Simulation summary

1. SrCaZnSbAs [Cmc21], evaluated at temperature T = 300 K: r2SCAN+rVV10 frequency at 50% cumulative lattice thermal conductivity 47 1/cm, frequency at 90% cumulative lattice thermal conductivity 112 1/cm
2. RbPdAlF6 [Pnma], at 300 K: r²SCAN frequency at 50% cumulative lattice thermal conductivity 171 1/cm, frequency at 90% cumulative lattice thermal conductivity 557 1/cm
3. K4CuAgAs2 [C2/m], at 300 K: r2SCAN+rVV10 frequency at 50% cumulative lattice thermal conductivity 37 1/cm, frequency at 90% cumulative lattice thermal conductivity 104 1/cm
4. KMgAs [P4/nmm], at 600 K: r2SCAN+rVV10 frequency at 50% cumulative lattice thermal conductivity 66 1/cm, frequency at 90% cumulative lattice thermal conductivity 206 1/cm
5. ordered Cd0.25Zn0.75Se [P-4m2], evaluated at temperature T = 300 K: r2SCAN+rVV10 frequency at 50% cumulative lattice thermal conductivity 35 1/cm, frequency at 90% cumulative lattice thermal conductivity 95 1/cm
6. LiBeBO3 [P-1], evaluated at temperature T = 300 K: r²SCAN frequency at 50% cumulative lattice thermal conductivity 104 1/cm, frequency at 90% cumulative lattice thermal conductivity 280 1/cm
7. ScP5 [P21/m], evaluated at temperature T = 600 K: r²SCAN frequency at 50% cumulative lattice thermal conductivity 90 1/cm, frequency at 90% cumulative lattice thermal conductivity 185 1/cm
8. CsDyZnTe3 [Cmcm], evaluated at temperature T = 300 K: r2SCAN+rVV10 frequency at 50% cumulative lattice thermal conductivity 33 1/cm, frequency at 90% cumulative lattice thermal conductivity 81 1/cm
9. SrTaO3 [Pnma], at 300 K: r²SCAN frequency at 50% cumulative lattice thermal conductivity 134 1/cm, frequency at 90% cumulative lattice thermal conductivity 368 1/cm
10. La2CuFeO6 [R-3], evaluated at temperature T = 300 K: r2SCAN+U frequency at 50% cumulative lattice thermal conductivity 115 1/cm, frequency at 90% cumulative lattice thermal conductivity 458 1/cm
11. ZnPdO3 [R-3], evaluated at temperature T = 300 K: r²SCAN frequency at 50% cumulative lattice thermal conductivity 65 1/cm, frequency at 90% cumulative lattice thermal conductivity 168 1/cm
12. NaGe3P3 [Pmc21], evaluated at temperature T = 300 K: r²SCAN frequency at 50% cumulative lattice thermal conductivity 60 1/cm, frequency at 90% cumulative lattice thermal conductivity 132 1/cm
13. Mg2ScCr3S8 [R-3m], evaluated at temperature T = 600 K: r²SCAN frequency at 50% cumulative lattice thermal conductivity 58 1/cm, frequency at 90% cumulative lattice thermal conductivity 157 1/cm
14. hexagonal Dy2O3, evaluated at temperature T = 300 K: r²SCAN frequency at 50% cumulative lattice thermal conductivity 70 1/cm, frequency at 90% cumulative lattice thermal conductivity 311 1/cm
15. Ba6HfO8 [Fm-3m], at 300 K: r²SCAN frequency at 50% cumulative lattice thermal conductivity 52 1/cm, frequency at 90% cumulative lattice thermal conductivity 258 1/cm
16. Li4Al3Si3O12Cl [P-43n], evaluated at temperature T = 300 K: r²SCAN frequency at 50% cumulative lattice thermal conductivity 50 1/cm, frequency at 90% cumulative lattice thermal conductivity 141 1/cm
17. DyWB4 [Pbam], at 600 K: r²SCAN frequency at 50% cumulative lattice thermal conductivity 87 1/cm, frequency at 90% cumulative lattice thermal conductivity 153 1/cm
18. Ba3Sc4O9 [R-3], evaluated at temperature T = 300 K: r²SCAN frequency at 50% cumulative lattice thermal conductivity 82 1/cm, frequency at 90% cumulative lattice thermal conductivity 326 1/cm
19. AgGaSnS4 [I-4], evaluated at temperature T = 300 K: r2SCAN+rVV10 frequency at 50% cumulative lattice thermal conductivity 31 1/cm, frequency at 90% cumulative lattice thermal conductivity 78 1/cm
20. Cd3BeS4 [I-42m], evaluated at temperature T = 300 K: r²SCAN frequency at 50% cumulative lattice thermal conductivity 36 1/cm, frequency at 90% cumulative lattice thermal conductivity 79 1/cm
21. MnIn2Cr2S6 [C2/m], evaluated at temperature T = 300 K: r²SCAN frequency at 50% cumulative lattice thermal conductivity 45 1/cm, frequency at 90% cumulative lattice thermal conductivity 135 1/cm
22. FeF4 [P21/c], at 300 K: r2SCAN+U+rVV10 frequency at 50% cumulative lattice thermal conductivity 65 1/cm, frequency at 90% cumulative lattice thermal conductivity 364 1/cm
23. MnPd2 [Pnma], evaluated at temperature T = 600 K: r²SCAN frequency at 50% cumulative lattice thermal conductivity 71 1/cm, frequency at 90% cumulative lattice thermal conductivity 146 1/cm
24. chalcopyrite CuGaTe2, evaluated at temperature T = 600 K: r2SCAN+rVV10 frequency at 50% cumulative lattice thermal conductivity 33 1/cm, frequency at 90% cumulative lattice thermal conductivity 76 1/cm